We ran HSE06 on Sn-site Cu in chalcopyrite As$_{2}$CdSn (space group I-42d, tetragonal) (1-in-8 replacement) (remark: doubtful: it includes the strain energy of another functional's geometry) and found that its substitutional energy is 2.48 eV.
We ran r²SCAN on Sc5Au4In (space group P4/mmm) and found that its atomic volume is 20.0 Å3/atom.
We ran DD-r2SCANH on a neutral S-site vacancy (site 2 of 6) in Mg$_{3}$Pb$_{5}$S$_{8}$ (space group Amm2, orthorhombic) (calculated in a cell of 32 atoms) and found that its computed largest energy gap near the Fermi level is 1.290 eV and its computed energy gap between occupied and unoccupied states is 1.290 eV.
When In-site Cd (6-fold site) in In$_{3}$S$_{4}$ (space group I4$_{1}$/amd, tetragonal) (1-in-12 replacement) is calculated with r²SCAN, the density of states within about 0.4 eV of the Fermi energy is 0.275 states/eV per atom.